{"compound": "amorphous InGaO_x (In/Ga = 3/1)", "system": "O atom (neighbours Ga at 1.86 Å (which has 4 O), In at 2.23 Å (5 O), In at 2.26 Å (6 O), In at 2.59 Å (6 O); 2.4 Å from the defect) at an O vacancy (charge +2; the missing O was bonded to 3 In and 1 Ga; nearest metals In at 1.9 Å, In at 2.2 Å, Ga at 2.4 Å, In at 2.6 Å and In at 3.3 Å)", "method": "HSE06 on r²SCAN geometries", "remark": "such values missed their lab check; a learned potential made the glass; the sign means little, as η is near 1", "C_Q (e²qQ/h) of ¹⁷O [MHz]": 3.35, "electric-field-gradient (EFG) asymmetry η": 0.82}